Q: What does PBEsol give for cubic Mn<sub>7</sub>SrO<sub>12</sub> (-1% biaxial strain in the (001) plane)?
A: The net moment is 1.33 μB per atom.

Q: What does PBEsol give for CdCs<sub>2</sub>GeO<sub>4</sub> (I-4)?
A: The shear modulus (Hill average) is 17.50 GPa, the Young's modulus (Hill average) is 47.35 GPa, the elastic constant C11 is 106.7 GPa, the elastic constant C12 is 33.93 GPa and the elastic constant C13 is 46.25 GPa.

Q: What does HLE17 give for CsRbK2Pt2Te4 (C2) (+1% biaxial strain in the (010) plane)?
A: The calculated smallest direct gap is 1.448 eV.

Q: What does HSE06+D3 give for arsenic trioxide (R3m)?
A: The calculated smallest direct gap is 4.534 eV and the hole mass (harmonic mean over directions) is 1.267 m_e.
As measured, As2O3 (monoclinic, P21/c) has a band gap of 4.0 eV.

Task: estimate the rev-vdW-DF2 result for Al<sub>2</sub>Te<sub>5</sub> (C2/c) (on the lattice of In2Te5).
Answer: calculated smallest direct gap 0.842 eV

Q: What does HSE06 give for ordered Ba<sub>2.5</sub>Sr<sub>0.5</sub>LaCd<sub>4</sub> (I4/mmm)?
A: The volume is 36.0 Å³ per atom.

Task: estimate the PBEsol result for PtNb<sub>2</sub> (P4/nmm).
Answer: volume 16.8 Å³ per atom

Task: estimate the PBEsol result for WTl<sub>2</sub>F<sub>6</sub> (P-3m1).
Answer: density of states within about 0.2 eV of the Fermi level 1.655 states/eV per atom, shear modulus (Hill average) 4.60 GPa, Young's modulus (Hill average) 13.07 GPa, elastic constant C11 32.32 GPa, elastic constant C12 27.50 GPa and elastic constant C13 25.36 GPa

Task: estimate the r²SCAN result for KGeBi (P6<sub>3</sub>mc).
Answer: density 5.198 g/cm³, mean distance to the nearest neighbour 3.028 Å, lattice constant a 4.271 Å, lattice constant c 12.97 Å and mean distance from the K site to its 13 nearest neighbours 3.902 Å

Q: What does MS-B86bl give for TaTiNb5Pd (Immm)?
A: The density of states within about 0.2 eV of the Fermi level is 1.291 states/eV per atom.

Q: What does HSE06 give for Cr<sub>2</sub>Ti<sub>2</sub>HfN<sub>5</sub> (R3m) (R3m order with 30% unlike pairs) (remark: not the ground state)?
A: The largest spin moment on one atom is 2.502 μB.

Q: What does PBEsol give for Sc8TeO3 (I4mm)?
A: The energy of formation is -1.61 eV per atom.